DFT results

Calculations on an O atom (bonded to 3 Ga; 2.87 Å from the defect) at an O vacancy holding two H (charge 0; as two H on metals; the missing O was bonded to 2 In and 1 Ga; nearest metals Ga at 1.8 Å, In at 2.1 Å, In at 2.4 Å, Ga at 3.4 Å and Zn at 3.5 Å) in amorphous 3:1:2 indium-gallium-zinc oxide with HSE06 on r2SCAN geometries (remark: such values missed their lab check; a learned potential made the glass) yield a quadrupole coupling C_Q of ¹⁷O of 6.33 MHz.